tetragonal CaFe2P2 (space group I4/mmm) by r²SCAN → incompressibility 61 GPa
trigonal Ta3VGe2C2 (space group P3m1) by r²SCAN → formation enthalpy -0.52 eV per atom